crystal	symmetry	system	functional	magnetic moment [μ_B/atom]
tetragonal EuCu₂Si₂	No. 139	-	rMS-RPBEl	1.35
rhombohedral BaIrF₆	No. 166	-1.5% uniaxial strain along [11-20]	DFT (r2SCAN)	0.12